Calculated properties

## disordered RuO$_{2}$ layer on an Ru(0001) substrate, with 3.8 OH per nm² as a model of ruthenium's native oxide, versus an amorphous SiO$_{2}$ surface with 4.1 OH per nm², initial uptake of isopropoxodimethylaluminium with no inhibitor, precursor pressure at the surface 10 Pa
transition-state theory on rev-vdW-DF2//r²SCAN+rVV10 (no better than guessing on published processes) results
remark: this method missed its lab check on sticking probabilities; first steps on ideal surfaces, not a film's selectivity; one patch of a glass that a learned potential made; the reference surface relaxed to a lower form; the slab has a lower form; this approach missed its lab check on selectivity; uptake on SiO2 may be too high; uptake on oxidised Ru may be too high
log10 of the uptake rate on oxidised Ru over that on SiO2 (150 °C): 0.0
log10 of the uptake rate on oxidised Ru over that on SiO2 (250 °C): 0.0
log10 of the uptake rate on oxidised Ru over that on SiO2 (350 °C): 0.0